DFT results

an adlayer of atomic N on Sc/Si-terminated ScSi(010) (axes c < a < b), 1.16 nm² cell by rev-vdW-DF2 (remark: not checked against measurements; the surface itself rearranges; at best metastable in rev-vdW-DF2; lies above a mixture of thinner and denser layers in rev-vdW-DF2) -> mean formation energy per adsorbate (10.3 per nm², against N2(g)) -1.24 eV
layer of adsorbed NH on silicon-terminated TiSi₂ (111) with the C54 structure (Strukturbericht), 1.36 nm² surface supercell by RPBE//rev-vdW-DF2 (remark: not checked against measurements) -> mean formation energy per adsorbate (0.7 per nm², against NH3(g) and H2(g)) 0.02 eV
adsorbed F atoms on the Si-terminated IrSi(011) facet (b < a < c setting), 1.57 nm² surface supercell by optB88-vdW//rev-vdW-DF2 (remark: not checked against measurements) -> mean formation energy per adsorbate (0.6 per nm², against F2(g)) -4.37 eV, mean formation energy per adsorbate (2.5 per nm², against F2(g)) -4.37 eV, mean formation energy per adsorbate (5.1 per nm², against F2(g)) -4.31 eV
NH(ads) on Ni(111), 0.85 nm² surface supercell by RPBE//rev-vdW-DF2 (remark: not checked against measurements; the surface itself rearranges; lies above a mixture of thinner and denser layers in rev-vdW-DF2) -> mean formation energy per adsorbate (10.6 per nm², against NH3(g) and H2(g)) 0.84 eV